r²SCAN run on O2Ti5 (331) [C2/c, #15], outermost layer O2Ti5, subsurface O2Ti5 finished: perpendicular relaxation of the outermost oxygen atoms away from the slab's central plane = 0.00 Å
r2SCAN+U run on La2CoMnO6 [R-3], (10-11) surface, ending in half a plane of Co over O finished: perpendicular relaxation of the outermost cobalt atoms away from the slab's central plane = -0.43 Å
r2SCAN+rVV10 run on CdS [P63mc], (10-10) surface, ending in half a plane of CdS over CdS finished: perpendicular relaxation of the outermost cadmium atoms away from the slab's central plane = -0.69 Å, perpendicular relaxation of the outermost sulfur atoms away from the slab's central plane = 0.14 Å
r²SCAN run on danburite (B2CaO8Si2), (100)-oriented surface, outermost layer O, subsurface 2 B, 2 O and 2 O finished: perpendicular relaxation of the outermost oxygen atoms away from the slab's central plane = -0.14 Å
r²SCAN run on BeCdS2 (010) [Pmc21, #26], outermost layer S, subsurface Be finished: perpendicular relaxation of the outermost sulfur atoms away from the slab's central plane = 0.07 Å
r²SCAN run on Mn3S8Ta2 (100) [Pbam, #55], outermost layer S, subsurface Mn, S, S, Ta and S finished: perpendicular relaxation of the outermost sulfur atoms away from the slab's central plane = 0.02 Å
r2SCAN+rVV10 run on BiSbSe3 [Pnma], (102) surface, ending in Se over Bi finished: perpendicular relaxation of the outermost selenium atoms away from the slab's central plane = -0.05 Å
r2SCAN+rVV10 run on Tm2MgSe4 [Fd-3m], (111) surface, ending in half a plane of Tm over Mg finished: perpendicular relaxation of the outermost thulium atoms away from the slab's central plane = -0.42 Å